HSE06 gives Ni3 Ta1 (space group P6<sub>3</sub>/mmc, hexagonal) a DOS near E<sub>F</sub> (about ±0.4 eV) of 0.314 states/eV per atom. HSE06 gives the (001) facet of Cr1 N3 Sr2 (space group P-1, triclinic) (6.0 Å thin film) a γ<sub>surf</sub> of 0.87 J/m2. r2SCAN predicts that the (010) facet of Ga2 Ir1 La5 (space group Pbam, orthorhombic) (18.1 Å thin film) has a DOS near E<sub>F</sub> (about ±0.2 eV) of 0.993 states/eV per atom. HSE12s gives Co4 Hf3 In4 Ni4 Zr1 (space group P-43m, cubic) a V/N of 15.8 Å³ per atom. HSE12s predicts that the (11-20) facet of C1 Ge1 V2 (space group R3m, rhombohedral) (5.9 Å thin film) (remark: doubtful: it includes the strain energy of another functional's geometry) has a γ<sub>surf</sub> of 2.58 J/m2. HSE06 gives the (110) facet of Ag3 Ga2 Sr1 (space group C2/m, monoclinic) (8.2 Å thin film) a work function Φ of 3.23 eV. HSE06 predicts that the point defect Ta<sub>Zr</sub> in Cr1 Ni4 Zr1 (space group F-43m, cubic) (1 out of 4) (remark: not the ground state) has a DOS near E<sub>F</sub> (about ±0.4 eV) of 0.461 states/eV per atom, a spin polarization around the Fermi energy of -11.45 %, a total spin magnetic moment of the cell of 24.87 μ_B and a largest local magnetic moment (spin contribution) of 3.851 μ_B. BEEF-vdW gives the point defect N<sub>S</sub> (site 1 of 3) in Hf1 S3 Se1 Sn1 (space group P-1, triclinic) (1 out of 12) a total spin magnetic moment of the cell of 0.974 μ_B and a largest local magnetic moment (spin contribution) of 0.541 μ_B. r2SCAN gives the point defect v<sub>Sb</sub>[0] in Sb3 Sc10 Sn3 (space group P-62m, hexagonal) (32-atom supercell, referenced to the pure elements) a defect formation energy of 4.17 eV. mBEEF predicts that Al2 Ca1 Hf5 N2 (space group P-1, triclinic) (far configuration) has a DOS near E<sub>F</sub> (about ±0.4 eV) of 0.532 states/eV per atom. r2SCAN gives the point defect Y<sub>Ti</sub> in rock-salt TiN (space group Fm-3m, cubic) (1 out of 16) a length of lattice vector a of 4.284 Å, a mean dopant-site bond length (CN = 6) of 2.246 Å and a ΔV/V (per-atom volumes) of 3.193 %. HSE06 predicts that Bi1 La1 Y1 (space group I4/mmm, tetragonal) has a DOS near E<sub>F</sub> (about ±0.4 eV) of 0.799 states/eV per atom. r2SCAN+D3(BJ) gives the point defect Se<sub>S</sub>[0] (site 2 of 4) in Hf3 S4 Se4 Ta1 (space group Cm, monoclinic) (supercell size: 24 atoms) a DOS near E<sub>F</sub> (about ±0.4 eV) of 0.262 states/eV per atom. MS1 gives the point defect In<sub>Ag</sub> (site 4 of 5) in Ag5 Al3 (space group R3m, rhombohedral) (1 out of 20) (remark: doubtful: it includes the strain energy of another functional's geometry) an energy of substitution of 0.13 eV. r2SCAN+SOC predicts that the (100) facet of O3 Rh2 (space group Pbcn, orthorhombic) (3.6 Å thin film) (remark: doubtful: it includes the strain energy of another functional's geometry) has a γ<sub>surf</sub> of 1.51 J/m2. r2SCAN+rVV10 predicts that the point defect v<sub>Ge</sub>[0] (site 1 of 2) in C1 Ge3 Si4 (space group Pmm2, orthorhombic) (supercell size: 32 atoms) has a calculated energy separation between the highest filled and lowest empty states of 0.000 eV. SOGGA gives Au1 Ga1 Sr4 (space group P4/mmm, tetragonal) a calculated VBM–CBM gap of 0.00 eV. HSE12s gives the point defect Co<sub>Cr</sub> in L12 CrPt<sub>3</sub> (space group Pm-3m, cubic) (1 out of 8) (remark: doubtful) a total spin magnetic moment of the cell of 29.62 μ_B. PBEsol predicts that the point defect v<sub>Pd</sub>[0] (site 2 of 2) in In1 Nb12 Pd3 (space group Pmmm, orthorhombic) (supercell size: 32 atoms) has a DOS near E<sub>F</sub> (about ±0.4 eV) of 1.107 states/eV per atom. PBEsol predicts that Fe4 Mn3 Ni4 Pd3 (space group P4mm, tetragonal) has a bulk elastic modulus of 178 GPa. PBEsol predicts that the point defect Bi<sub>Sn</sub> (next to 2 S and 4 Te) in S4 Sn3 Te4 Ti1 (space group C2, monoclinic) (1 out of 6) has an energy of substitution of 0.31 eV. HSEsol gives the (001) facet of Pb4 Sn1 Te5 (space group I4/mmm, tetragonal) (16.0 Å thin film) a calculated VBM–CBM gap of 0.92 eV. Measurements on Pb0.8Sn0.2Te (alloy, Fm-3m) find a band gap of 0.21 eV (300 K, p-type, near-surface region, from extrapolation of capacitance curve, electrolyte capacitance-voltage). HSE06 predicts that the point defect As<sub>Si</sub> (site 2 of 4) in Si2 Sn1 (space group P2/m, monoclinic) (1 out of 16) has a calculated energy separation between the highest filled and lowest empty states of 0.000 eV. SevenNet-l3i5 (machine-learned potential) gives the point defect Pt<sub>Ti</sub> (15-fold site) in Mn5Si3-type Ti<sub>5</sub>Si<sub>3</sub> (1 out of 20) an energy of substitution of 0.13 eV. HSE06 gives the point defect Va<sub>O</sub>[0] (5-fold site) in Ca6 O8 V1 (space group I4/mmm, tetragonal) (supercell size: 30 atoms) a spin polarization around the Fermi energy of 99.16 %, a total spin magnetic moment of the cell of 4 μ_B and a largest local magnetic moment (spin contribution) of 1.632 μ_B. HSE06 predicts that Ca substituting for Ba (12-fold site) in Ba2SrIn (space group P4mm) (1 in 16) has an energy of substitution of -0.02 eV. PBEsol predicts that the point defect v<sub>Ti</sub>[0] (site 1 of 2) in ordered Hf<sub>0.25</sub>Ti<sub>0.75</sub>Si (space group Pmc2<sub>1</sub>, orthorhombic) (32-atom supercell, referenced to the pure elements) has a defect formation energy of 3.59 eV. HSE12s predicts that a (010) film of Ni5 Si1 (around 11 Å in thickness) (remark: doubtful) has a work function Φ of 3.89 eV. HSE06 gives the (110) facet of Al5 Co2 Cu1 Ru2 (space group P4/mmm, tetragonal) (8.4 Å thin film) a work function Φ of 4.82 eV. r2SCAN predicts that the point defect Ir<sub>Hf</sub> in cubic Hf<sub>3</sub>N<sub>4</sub> (1 out of 12) has a length of lattice vector a of 6.738 Å, a mean dopant-site bond length (CN = 8) of 2.310 Å and a ΔV/V (per-atom volumes) of 1.377 %. r2SCAN+D3(BJ) gives the point defect Mg<sub>Ti</sub> in S2 Ti1 (space group P-3m1, trigonal) (1 out of 9) a DOS near E<sub>F</sub> (about ±0.4 eV) of 0.276 states/eV per atom. PBEsol gives the point defect As<sub>Pd</sub> in B2 PdCu (1 out of 16) (remark: doubtful) a DOS near E<sub>F</sub> (about ±0.4 eV) of 0.715 states/eV per atom.